ωB97X-D3(BJ) run on gaseous Co(CO)2(NO)(SMe2)⁺, doublet, cation of: dicarbonyl(dimethyl sulfide)(nitrosyl)cobalt finished: Hirshfeld spin population on the nitrosyl ligand = -0.79, Hirshfeld spin population on the dimethyl sulfide ligand = 0.06